DFT results

| formula | theory | Br-Br distance [Å] |
|---|---|---|
| gaseous Br2 | PBE0-D3(BJ) | 2.28 |